amorphous Si3N4 with NH2 and NH site densities of 4.3 and 4.3 nm⁻², respectively, vs. amorphous SiO2 with an OH site density of 4.1 nm⁻², initial uptake of HfCl4 with no inhibitor, P_prec = 10 Pa | transition-state theory on ωB97M-V//r2SCAN+rVV10 (no better than guessing on published processes) (remark: r2SCAN+rVV10 missed its lab check on sticking probabilities; first steps on ideal surfaces, not a film's selectivity; one patch of a glass that a learned potential made; the slab has a lower form; this approach missed its lab check on selectivity; uptake on Si3N4 may be too high) | base-10 logarithm of the uptake rate on Si3N4 normalized to that on SiO2 at 150 °C 0.0 | base-10 logarithm of the uptake rate on Si3N4 normalized to that on SiO2 at 250 °C 0.0 | base-10 logarithm of the uptake rate on Si3N4 normalized to that on SiO2 at 350 °C 0.0